DFT results

Compound; Symmetry; Case; Theory; Remark; Result
tetragonal SrTiO₃; -; N_{O} (6-fold site), on 1 of 24 sublattice sites; SOGGA; -; "total magnetic moment per cell 1.001 μ_B; max. atomic spin moment ms 0.372 μ_B"
TiV₂NbO₈; No. 35; W_{Nb}, on 1 of 4 sublattice sites; HSEsol; -; "total magnetic moment per cell 13 μ_B; max. atomic spin moment ms 1.587 μ_B"
KIn5S8; C2/m; neutral In vacancy (site 3 of 3), 28-atom cell; PBEsol+D3(BJ); -; total magnetic moment per cell 1 μ_B
InGaAl₂S₆; No. 146; Hg_{Al} (site 1 of 2), on 1 of 6 sublattice sites; r2SCAN; -; "total magnetic moment per cell 1 μ_B; max. atomic spin moment ms 0.092 μ_B"
Ba₂MnTe₃; No. 62; Br_{Te} (site 3 of 3), on 1 of 24 sublattice sites; r2SCAN; not the ground state; "total magnetic moment per cell 39 μ_B; max. atomic spin moment ms 4.456 μ_B"
Na₃CrCl₆; No. 163; S_{Cl}, on 1 of 24 sublattice sites; PBEsol; -; "total magnetic moment per cell 11 μ_B; max. atomic spin moment ms 2.745 μ_B"
SnWMoS₆; -; V_{S}× (next to 1 Mo and 2 Sn) in a sheet, periodic cell with 27 atoms; LAK; doubtful: the moment doesn't fit the electron count, so bands are partly filled on this k-mesh; "total magnetic moment per cell 1.5 μ_B; max. atomic spin moment ms 1.173 μ_B"
2H-CuAlO₂; -; Pb_{Al}, 12.5% Pb substitution; r2SCAN; doubtful; "total magnetic moment per cell 0.128 μ_B; max. atomic spin moment ms 0.030 μ_B"
Sc₄InAl₂N₇; No. 166; Zn_{Al}, 25% Zn substitution; r2SCAN; doubtful: the moment doesn't fit the electron count, so bands are partly filled on this k-mesh; "total magnetic moment per cell 0.540 μ_B; max. atomic spin moment ms 0.288 μ_B"
MnC₄N₆; No. 136; B_{C}, 6.25% B substitution; r2SCAN; not the ground state; "total magnetic moment per cell 19 μ_B; max. atomic spin moment ms 4.342 μ_B"
WZ InP; -; Mn_{In}, on 1 of 18 sublattice sites; r2SCAN; -; "total magnetic moment per cell 4 μ_B; max. atomic spin moment ms 4.002 μ_B"
Zr₂TiS₆; No. 164; V_{Ti}×, periodic cell with 36 atoms; r2SCAN+D3(BJ); doubtful: the moment doesn't fit the electron count, so bands are partly filled on this k-mesh; "total magnetic moment per cell 0.667 μ_B; max. atomic spin moment ms 0.127 μ_B"
Ba₂LaRuO₆; No. 148; Ti_{La}, on 1 of 4 sublattice sites; optPBE-vdW; "not the ground state; doubtful: the moment doesn't fit the electron count, so bands are partly filled on this k-mesh"; "total magnetic moment per cell 7.809 μ_B; max. atomic spin moment ms 1.655 μ_B"
HfAuAl; No. 216; Hf_{Al}×, periodic cell with 48 atoms; r2SCAN; -; "total magnetic moment per cell 1 μ_B; max. atomic spin moment ms 0.399 μ_B"
Sr₂CrTaO₆; No. 87; Na_{Sr}, on 1 of 8 sublattice sites; r2SCAN+rVV10; not the ground state; "total magnetic moment per cell 11 μ_B; max. atomic spin moment ms 2.320 μ_B"
FrCdCl3; P63/mmc; S substituting for Cl, 1 in 18; PBEsol; -; "total magnetic moment per cell 0.999 μ_B; max. atomic spin moment ms 0.494 μ_B"
ScInS₂; No. 166; Cd_{In}, on 1 of 7 sublattice sites; LDA; doubtful; "total magnetic moment per cell 0.000 μ_B; max. atomic spin moment ms 0.000 μ_B"
chalcopyrite CuAlSe₂; No. 122; C_{Se}, 3.12% C substitution; r2SCAN; doubtful; "total magnetic moment per cell 0.308 μ_B; max. atomic spin moment ms 0.137 μ_B"
HfSnO₄; No. 119; In_{Hf}, on 1 of 5 sublattice sites; r2SCAN; -; "total magnetic moment per cell 1 μ_B; max. atomic spin moment ms 0.172 μ_B"
β-GaS; -; substitutional Re impurity at the S site, 1 in 16; LDA; -; "total magnetic moment per cell 3 μ_B; max. atomic spin moment ms 2.223 μ_B"
PbBi₃Fe₃TiO₁₂; No. 1; V_{Bi}× (site 2 of 3), periodic cell with 40 atoms; PBEsol; not the ground state; "total magnetic moment per cell 27 μ_B; max. atomic spin moment ms 3.581 μ_B"
Sr₄AuN₂I; No. 166; V_{Au}×, periodic cell with 32 atoms; BEEF-vdW; -; "total magnetic moment per cell 1.002 μ_B; max. atomic spin moment ms 0.017 μ_B"
ZrNbMn4; F-43m; Pb substituting for Nb, 1 in 4; PBEsol; doubtful; total magnetic moment per cell 11.94 μ_B
Au₃NbTe₄; No. 215; Cd_{Au}, on 1 of 12 sublattice sites; mBEEF; -; "total magnetic moment per cell 1 μ_B; max. atomic spin moment ms 0.384 μ_B"
ilmenite-type ZnSiO₃; No. 148; Pt_{Zn}, 7.14% Pt substitution; r2SCAN+rVV10; -; "total magnetic moment per cell 2 μ_B; max. atomic spin moment ms 1.274 μ_B"
InSiS₃; No. 162; Sb_{Si}, on 1 of 6 sublattice sites; rev-vdW-DF2; doubtful: the moment doesn't fit the electron count, so bands are partly filled on this k-mesh; "total magnetic moment per cell 0.775 μ_B; max. atomic spin moment ms 0.108 μ_B"
Fe6PdNi5; Cmmm; neutral O interstitial, 36-atom cell; r2SCAN+rVV10; doubtful; total magnetic moment per cell 63.75 μ_B
Sr₂CeO₄; No. 55; Na_{Sr}, on 1 of 8 sublattice sites; EV93; -; "total magnetic moment per cell 1 μ_B; max. atomic spin moment ms 0.082 μ_B"
Mg₃VO₄; No. 13; neutral vanadium-on-Mg antisite defect (site 2 of 3), periodic cell with 32 atoms; BEEF-vdW; -; "total magnetic moment per cell 3 μ_B; max. atomic spin moment ms 2.471 μ_B"
GeS₂O₈; No. 12; F_{O} (site 2 of 3), on 1 of 24 sublattice sites; r2SCAN+D3(BJ)-ATM; -; "total magnetic moment per cell 1 μ_B; max. atomic spin moment ms 0.270 μ_B"
BaMnPtO6; P312; neutral H interstitial, 27-atom cell; r2SCAN; -; "total magnetic moment per cell 4 μ_B; max. atomic spin moment ms 2.433 μ_B"
NbCrPt₆; No. 123; V_{Nb}×, periodic cell with 32 atoms; HSE06; doubtful; total magnetic moment per cell 14.33 μ_B